Simulation summary

Task: estimate the rev-vdW-DF2 result for a subsurface F interstitial at the Rh(211) stepped surface (1.4 F atoms/nm², most stable site 2.15 to 4.3 Å deep) (remark: metastable, as a structure with a displaced host atom lies lower).
Answer: F height above the topmost atoms of the clean surface -2.95 Å, d_min(F–Rh) 1.98 Å and Bader charge on F -0.62 e